| Crystal | Symmetry | Case | Theory | Distance from Au to its farthest first-shell neighbor [Å] | Mean strain normal to the load axis [%] |
|---|---|---|---|---|---|
| Au2O3 | Fdd2 | +0.8% uniaxial strain along [001] | DFT-PBEsol | 2.063 | -0.214 |